DFT results

compound & space group & case & method & remark & result \\
\hline
SiO₂ on a Si(001) substrate (model #4) & - & Si dangling bond (backed by three Si, a centre of the Pb family) near the interface, 1.3 Å into the Si from interface 1, total charge 0, reaction: Si• + H2 → Si-H + H & HSE & one path at one site in one model; the released atom ends up bonded, not free; this method missed its lab check & forward barrier 0.59 eV; reverse barrier 0.44 eV; reaction energy (final less initial state) 0.15 eV \\
rutile SnO₂ & - & cadmium atom occupying a tin lattice site & r2SCAN with HSE06 band edges & such peaks were too low in GaN & emission peak if radiative (electron capture at charge 0) 1.01 eV \\
Si(100)-2×1:H, with a single H on every dimer atom & - & reaction Si-H* + HfCl4 → Si-Cl* + HfHCl3, 1.18 nm² cell, gas at 10 Pa & transition-state theory on r2SCAN+rVV10 & not checked against measurements & Arrhenius activation energy of desorption of the gaseous product (250 °C) 0.58 eV; log10 of the prefactor of desorption of the gaseous product in s⁻¹ (250 °C) 17.4; log10 of the rate constant of desorption of the gaseous product in s⁻¹ (250 °C) 11.9 \\
transition state 1 of the aqueous Si(NH₂)F₂-N(SiH₃)₂ + H₃PO₄ reaction (Si-N cleavage, silicon nitride cluster model) & - & 3 further explicit waters, etchant at 1 mol/L, associative path; at this point: Si-O forms and H transfer & B3LYP-D4/C-PCM & - & Si-N distance (bond to the leaving group) 1.718 Å; magnitude of the imaginary frequency 71 cm-1; Si-O distance (forming bond) 2.206 Å; angle between the forming bond and the bond to the leaving group 85 degrees \\
inverse spinel SnZn₂O₄ & P4₁22, no. 91 & chlorine atom occupying an oxygen lattice site, on the 8d site with 3 Zn + 1 Sn neighbours at a mean 2.04 Å, with the pure elements as reservoirs & r2SCAN with HSE06 band edges & not converged with the cell's size; not checked against measurements & formation energy with Fermi level in mid gap 0.96 eV; most stable charge with Fermi level in mid gap 1 e \\
BF₃ adsorbate on a hydroxylated monoclinic HfO₂(1̄11) surface with terminal and bridging OH coverages of 2.3 and 2.3 per nm², respectively & - & coverage 0.76 per nm², intact & r2SCAN+rVV10 & - & deformation energy of the surface 0.60 eV; deformation energy of the adsorbate 2.01 eV; interaction energy of the deformed adsorbate and surface -4.70 eV; nonlocal dispersion term of the adsorption energy -0.28 eV; zero-point energy change on adsorption 0.04 eV; highest harmonic wavenumber of the adsorbate 1261 cm-1 \\
Si_Ta substitutional defect in amorphous Ta₃₆Si₁₄N₅₀ & - & mean over sites & PBEsol on r2SCAN geometries & not checked against measurements; a learned potential made the glass; only 1 site gave a value & substitution energy (against bulk Si and bulk Ta) 0.89 eV \\
gas-phase formation of WHCl₅ and SiH₃SiH₂Cl from WCl₆ and Si₂H₆ via ligand exchange & - & - & transition-state theory with Eckart tunneling on ωB97M-V//ωB97X-D3(BJ) & not checked against measurements; part of the path wasn't followed, so the barrier may be higher & log10 of the rate constant in cm³ molecule⁻¹ s⁻¹ (100 °C, high-pressure limit) -24.8; log10 of the rate constant in cm³ molecule⁻¹ s⁻¹ (200 °C, high-pressure limit) -22.5; log10 of the rate constant in cm³ molecule⁻¹ s⁻¹ (300 °C, high-pressure limit) -20.9; log10 of the rate constant in cm³ molecule⁻¹ s⁻¹ (400 °C, high-pressure limit) -19.8 \\
[Fe(NH₃)₆]²⁺(aq) & - & octahedral, quintet & B3LYP-D4/C-PCM with 12 explicit outer waters & - & mean bond length from Fe to ammonia 2.241 Å; number of hydrogen bonds donated to the outer waters 4; number of hydrogen bonds accepted from the outer waters 0.00 \\
bare bixbyite In2O3(111) & - & reaction SiMe3(NMe2) → SiMe3* + NMe2* (dissociative adsorption), 1.78 nm² cell & HSE06-D3(BJ)//r2SCAN+rVV10 & not checked against measurements & adsorption energy before reaction (negative if bound) -1.44 eV; reaction energy (from the separated reactants to the product) -2.16 eV; reaction energy (from the separated reactants to the product, at the best site found) -2.39 eV \\
surface dissociation step CH₂C* + * → CHC* + H* on Al/Ni-terminated NiAl(110) & - & - & optB88-vdW//rev-vdW-DF2 & the same calculation in rev-vdW-DF2 missed its lab check & activation barrier from the adsorbed reactant 0.93 eV \\
InAs (F-43m) with Ge on 6.25% of the In sites (1.1×10²¹ cm⁻³) & - & periodic array of neutral dopants, at the undoped r2SCAN+rVV10 lattice, no spin-orbit coupling & LAK on r2SCAN geometries & not checked against measurements & shift on doping of the lowest level into which the conduction band edge splits -0.293 eV; spectral weight of the lowest level into which the conduction band edge splits 89 %; shift on doping of the second-lowest level into which the conduction band edge splits 1.318 eV; spectral weight of the second-lowest level into which the conduction band edge splits 9 % \\